formula & symmetry & case & functional & remark & result \\
\hline
Ir & Fm-3m, #225 & randomly distributed Pt_Ir substitutional defects, c = 25.0/100 per lattice site & PBEsol & - & r.m.s. atomic displacement √⟨u²⟩ relative to the lattice sites 0.03 Å; ε$_{max}$, largest principal strain against the volume-matched perfect crystal, in any cell, ±2 pp 0.1 % \\
Ruddlesden-Popper Ca5Sn4O13 & - & stress-free, space group Cmc21, the ideal Ruddlesden-Popper cell's axes a ≤ b & r2SCAN+rVV10 & - & lattice parameter along the a axis 3.963 Å; length of lattice vector b 3.963 Å; c-axis length 35.378 Å; V per formula unit 277.72 Å^3 \\
InP & - & pair made of a P-on-In antisite defect and a P-on-In antisite defect, charge -1, spin 1/2, about C1 symmetry, nucleus: P with 3 In at 2.54 to 2.56 Å and 1 P at 2.70 Å, 2.7 Å from the atom with the most spin & HSE06 & this charge is never the stable one; the isotropic part lacks core polarization & ³¹P A-tensor principal component of least magnitude 1085 MHz; ³¹P principal hyperfine coupling constant (intermediate in magnitude) 1087 MHz; largest-magnitude eigenvalue of A(³¹P) 1193 MHz \\
monoclinic HfO$_2$(001) after amination, with bridge-bonded NH$_2$ at 3.8 nm⁻² and bridge-bonded OH at 3.8 nm⁻² & - & surface Hf atom (bonded to 6 O, and to F of the adsorbate; 1.6 Å below the adsorbate-free surface's top heavy atom) beside reacted WF6 (split into F5H2NW (with NH2 from the slab, on Hf and O) and F (on Hf)), at a coverage of 0.95/nm² & r2SCAN ΔSCF on r2SCAN+rVV10 geometries & its lab check passed, but had no case like this; the surface is metastable, as it has a lower form; other products may be lower; less sure for a transition metal in a compound & Hf 4f7/2 relative binding energy (substrate line set to zero) 0.44 eV; initial-state contribution to the Hf 4f7/2 core-level shift relative to the substrate peak 0.29 eV; final-state contribution to the Hf 4f7/2 core-level shift relative to the substrate peak 0.15 eV \\
α-cristobalite SiO$_2$(101) surface with 4.9 single silanol groups per nm² & - & band of the O-H stretch of weakly hydrogen-bonded OH bonded to Hf and Si (one mode per cell) at the reacting site after the step B-O-H* + Hf(NMe2)4 → B-O-Hf(NMe2)3* + HNMe2 (earlier: BCl3 binds at O-H and loses Cl as HCl, then H2O replaces the grafted group's Cl with OH, releasing HCl (twice)), 1.6 nm² per periodic cell & rev-vdW-DF2 & not checked against measurements; the product may have lower forms & integrated IR absorption intensity per cell, polarised along the surface normal 49 km/mol \\
amorphous HfO2 on amorphous In2O3 & - & O atom (bonded to 1 O at 1.45 Å, 1 Hf at 2.11 Å and 1 In at 2.17 Å; 4.5 Å from the defect's centre; 0.2 Å into the amorphous In2O3 from the interface) at Al on In's site with added H (charge +3; 4.1 Å into the amorphous In2O3 from the interface) in a stack & r2SCAN ΔSCF on HSE06 geometries & atoms' shifts narrowly missed their lab check; one small model of the interface; includes a wider rearrangement of the stack & O 1s binding energy shift with respect to the same atom without the defect 3.06 eV \\
4H-SiC (P63mc) with Tl on 1.56% of the C sites (7.6×10²⁰ cm⁻³) & - & periodic array of neutral dopants, site beside 4 Si (hexagonal), at the undoped r2SCAN lattice, site symmetry 3m, no spin-orbit coupling & LAK on r2SCAN geometries & not checked against measurements; another form is close in energy, and other methods may prefer it & doping-induced energy shift of the lowest VBM sublevel, majority spin -0.119 eV; spectral weight of the lowest majority-spin VBM-derived level 86 %; ΔE$_{VBM}$ (doped − undoped, 2nd-lowest sublevel, maj. spin) 1.590 eV; share of the valence-band-edge spectral weight in its second-lowest split component (majority spin) 9 % \\
reaction SiH$_4$* → SiH$_3$* + H* on Si-terminated NbSi$_2$(10-12) precovered with 3.9 N(CH$_3$)$_2$ per nm² & - & slab cell with a surface area of 1.53 nm² & harmonic transition-state theory on optB88-vdW//rev-vdW-DF2 & the same calculation in rev-vdW-DF2 missed its lab check on clean surfaces' barriers; the layer rearranges into a higher form than its reference, and a lower one may exist; it may split as it lands & log10(k$_f$/s⁻¹) at 200 °C 13.0; log10(k$_f$/s⁻¹) at 300 °C 13.1; log10(k$_f$/s⁻¹) at 400 °C 13.1 \\
In-Zn-O in the amorphous phase (In:Zn at. ratio 2:1) & - & O atom (neighbours In at 2.08 Å (which has 5 O), In at 2.15 Å (6 O), In at 2.19 Å (6 O), In at 2.23 Å (6 O)), pristine, quenched model 4 & LAK ΔSCF on r2SCAN geometries & not checked against measurements; a learned potential made the glass & ΔBE(O 1s) relative to the O mean in the defect-free film 0.06 eV \\
rutile TiO2 with 1 La for Ti and 1 V for Ti in 16 formula units & - & lowest arrangement found, stress-free, space group P1, the ideal rutile cell's axes a ≤ b & PBEsol & the same calculation in r2SCAN+rVV10 missed its lab check; the rutile cell is partly reconstructed; the rutile cell can't hold a distortion that may lower it; the cell is polar, so this may be a frozen ferroelectric's response; undoped rutile TiO2 comes out much too soft & ω$_{soft}$ (E ∥ a) 60 cm^-1; soft-mode frequency (E ∥ b) 55 cm^-1; soft-mode frequency along the c axis 72 cm^-1; fraction of the a-axis ionic permittivity due to the soft mode 0.25; fraction of the b-axis ionic permittivity due to the soft mode 0.19; c-axis soft-mode contribution normalized to the c-axis ionic dielectric constant 0.10 \\
amorphous InGaZnO_x (In/Ga/Zn molar ratio 3/1/1) & - & In atom (bonded to 4 O and 1 H; to 5 O without the defect; 1.97 Å from the defect) at an O vacancy holding one H (charge -1; as H on metal; the missing O was bonded to 3 In and 1 Zn; nearest metals In at 2.0 Å, Zn at 2.2 Å, In at 2.3 Å, In at 2.3 Å and Ga at 3.0 Å) & HSE06 on r2SCAN geometries & such values missed their lab check, which had only other elements; a learned potential made the glass; it may ionize in a larger cell; metals trap two of the electrons, and in HSE06 such forms are almost never as stable as charge +1; includes a lasting rearrangement of the glass; the sign means little, as η is near 1 & C_Q (e²qQ/h) of ¹¹⁵In 197 MHz \\
second transition state in the aqueous cleavage of the Si-O bond of Si(C(CH3)3)(OH)2-OSiH3 (a cluster model of a low-k film or a silane's monolayer) by acid hydrolysis with H3O⁺ & - & 3 further explicit waters, etchant at 1 mol/L, associative path; at this point: Si-O breaks & ωB97M-V/SMD//B3LYP-D4 & - & Wiberg bond index of the Si–O bond to the leaving group 0.23; q$_{IAO}$(central Si) 1.77 e; leaving O atom charge (IAO) -0.85 e \\
rearranged form of amorphous Al2O3 with F & - & recoil ejection of O from the surface, kick along the outward normal to the O atom, which has 2 O-Al bonds to the surface and lies 2.28 Å below the highest atom, 1.11 nm² cell at 0 K & PBEsol on r2SCAN geometries & not checked against measurements; a learned potential made the glass & energy required to fully detach neutral O without re-optimisation of any atomic positions 9.31 eV \\
Si & - & pair made of a substitutional Se impurity and a substitutional Al impurity, lowest-energy configuration for each charge state & DD-r2SCAN & - & relaxation volume in charge state +1 with the Fermi level at the valence band maximum 9.3 Å^3; defect relaxation volume in charge state +1 at E$_F$ = E$_{CBM}$ 6.6 Å^3; slope of defect formation energy vs. (001) biaxial tensile strain, charge state +1, Fermi level at VBM -73 meV/%; minimum ∂E$_{form}$/∂ε over orientations, uniaxial tension along [110] with lateral relaxation, charge state +1, Fermi level at E$_v$ -39 meV/%; formation energy change per unit tensile strain under [110] uniaxial stress, highest value over orientations, q = +1, E$_F$ at the valence band maximum -29 meV/% \\
bare wurtzite ZnO(10-10) & - & ligand transfer O* + GeF4 → O-GeF3* + F*, which hands F to a top Zn atom (originally bonded to 3 O), 1.34 nm² cell & ωB97M-V//r2SCAN+rVV10 & not checked against measurements; a higher saddle may lie on the way; the saddle covers only a later part of the step & E$_a$ from the adsorbed state 0.73 eV; transition-state energy relative to the separated reactants -1.87 eV \\
amorphous Ga-Zn oxide (Ga:Zn = 2:1) & - & O atom (neighbours Ga at 1.84 Å (which has 3 O), Zn at 1.86 Å (3 O), Zn at 1.93 Å (4 O); 2.34 Å from the defect) at an O vacancy (charge 0; the missing O was bonded to 2 Ga and 1 Zn; nearest metals Ga at 1.5 Å, Ga at 1.6 Å, Zn at 2.4 Å, Zn at 3.1 Å and Ga at 3.2 Å) & LAK on r2SCAN geometries & such values missed their lab check; a learned potential made the glass & ¹⁷O quadrupolar coupling constant C_Q 4.11 MHz; asymmetry η$_Q$ of the quadrupole coupling tensor 0.53 \\
a free-standing (111) film of 5 cation layers cut from non-polar orthorhombic (Pbcn) Hf0.5Zr0.5O2 & - & indexed on a 4.9 × 5.7 × 5.2 Å cell, Hf and Zr in alternate planes, with 2 × (O replaced by NH) on each face per 48 Å² cell & r2SCAN+rVV10 & not checked against measurements; the bare film is only metastable; it may have no barrier to the lower form; sensitive to the arrangement of H; only metastable & change in ionization potential relative to the bare film (from the bulk VBM, averaged over both surfaces) -0.67 eV \\
tetragonal P42/nmc HfO$_2$ with Ca substituting 6.25% of the cation sites and charge-compensating vacancies on 3.12% of the O sites & - & on a (111) polar-phase template at +2% epitaxial strain, in its own energetically favored orientation, one Hf$_{30}$Ca$_2$O$_{62}$ quasirandom configuration & HSE06 on r2SCAN+rVV10 geometries & the same calculation in r2SCAN+rVV10 missed its lab check; the tetragonal cell is distorted, and is tetragonal only on average & energy relative to the polar o-phase (Pca2_1) film -13.0 meV per formula unit \\
SiC & P63mc & As on C's site at the single Shockley stacking fault (3,1) on (0001), 4H polytype, Zhdanov numbers counted towards the Si face, charge +1 & HSE06 on r2SCAN geometries (VASP) & not checked against measurements; uncertain by about 0.005 eV from the potential step across the fault & energy change on moving the guest from a bulk cubic site on its lower-energy side of the polar fault to the site nearest the fault plane (negative if bound) 0.113 eV; segregation energy (on the site near the fault that is lowest in r2SCAN, but not in this method, negative if bound, from the bulk's cubic site, from the side of the polar fault on which the guest's energy is lower) 0.016 eV \\
Mo & Im-3m, #229 & solute element Sb at the (110)-oriented free surface, (5 4 -1) vicinal without reconstruction, 11.5 Å wide terraces separated by steps running along [1-11], Sb–Sb spacing 8.1 Å parallel to the steps, with respect to Sb replacing an outermost-layer Mo atom midway between steps & r2SCAN+rVV10 on rescaled PBEsol geometries & not checked against measurements & substitutional site energy at a step-edge Mo position -0.55 eV; site energy as a step-attached adatom (extra Mo atom referenced to the bulk) -0.40 eV; site energy of the solute adsorbed on the terrace, with a bulk reservoir for the extra molybdenum atom 0.22 eV \\
monoclinic ZrO$_2$(001) hydroxylated to 7.5 bridged OH groups/nm² & - & N atom (in C6H18HfN3; bonded to 2 C and Hf, and to Zr of the surface) of the adsorbed product of the step O-H* + Hf(NMe2)4 → O-Hf(NMe2)3* + HNMe2, at a coverage of 0.93/nm² & PBEsol ΔSCF on r2SCAN+rVV10 geometries & not checked against measurements; the product may have lower forms & N 1s core-level shift with respect to N bound to 2 C and Hf in gas-phase Hf(NMe2)4 -0.17 eV \\
diamond-cubic Ge & Fd-3m & S on Ge's site, in its lowest form at each charge & r2SCAN & - & relaxation volume in charge state +2 with the Fermi level at the valence band maximum 5.0 Å^3; defect relaxation volume in charge state +2 at E$_F$ = E$_{CBM}$ 19.9 Å^3; slope of defect formation energy vs. (001) biaxial tensile strain, charge state +2, Fermi level at VBM -29 meV/%; slope of defect formation energy vs. tensile strain, uniaxial stress along [110], charge +2, Fermi level at the valence band edge -14 meV/% \\
bilayer of MoSiGeN4 (N-Si-N-Mo-N-Ge-N from the bottom) sliding from AbBcBbA BaAcAaB to AbBcBbA CbBaBbC stacking & - & stacking listed bottom to top, anions in uppercase & optB86b-vdW & not checked against measurements; this method probably binds layers somewhat too strongly & interlayer binding energy (in AbBcBbA BaAcAaB stacking) 28.69 meV/Å²; sliding barrier (out of AbBcBbA BaAcAaB stacking) 40.27 meV per unit cell; sliding barrier per area (out of AbBcBbA BaAcAaB stacking) 5.331 meV/Å²; sliding barrier (out of AbBcBbA CbBaBbC stacking) 1.01 meV per unit cell \\
hexagonal La2O3 & P-3m1 & Cr on La's site, charge -2, spin 5/2, about C1 symmetry, nucleus: La with 7 O at 2.39 to 2.76 Å, 5.4 Å from the atom with the most spin & HSE06 & this charge is never the stable one; the ground state is unsure & ∫(ρ↑ − ρ↓) dV over the atom's Voronoi cell 0.004 electrons; integrated d spin density inside the atomic PAW sphere 0.002 electrons; f-projected spin magnetization within the atom's PAW sphere 0.001 electrons \\